- trigonal SrMnTeO6 in P312, no. 149: r2SCAN+rVV10 calculated widest gap in the density of states around E_F 2.290 eV, calculated energy separation between the highest filled and lowest empty states 2.290 eV